DFT results

| formula | case | theory | remark | result |
|---|---|---|---|---|
| [Hf(OH)6]²⁻ + H4SiO4 ⇌ [Hf(H3SiO4)(OH)5]²⁻ + H2O in water | ligand, in any protonation state: silicate | ωB97M-V/SMD//B3LYP-D4 with 12 explicit outer waters | not checked against measurements, and ωB97M-V/SMD's mean absolute error on binding constants is 1.8 log units; a structure keeps a stray imaginary mode | log10 of the equilibrium constant at 25 °C 5.2; standard Gibbs energy of reaction at 25 °C -29.4 kJ/mol |
| neutral Be atom interacting with a neutral Zr atom in vacuum | lowest-energy spin-unrestricted solution found | scalar-relativistic CCSD(T) | unlike r2SCAN's | net number of unpaired spins (0.2 Å apart) 2; net number of unpaired spins (0.4 Å apart) 0.00; net number of unpaired spins (1.8 Å apart) 0.00 |
| adsorbed SiClF2 on the Ru/Si-terminated (110) surface of CsCl-type RuSi | - | rev-vdW-DF2 | this method missed its lab check | formation energy (against HF(g), SiH4(g), HCl(g) and H2(g)) -4.67 eV |
| the reaction BHOC(CH3)(CHC(CH3)(O))* → BOC(CH3)(CHC(CH3)(O))* + H* on Rh(211) | - | harmonic transition-state theory on r2SCAN+rVV10//rev-vdW-DF2 | the same calculation in rev-vdW-DF2 missed its lab check on barriers; the slab's lower magnetic state isn't used | log10 of the backward rate constant in s⁻¹ (300 °C, per site at unit coverages) 5.2 |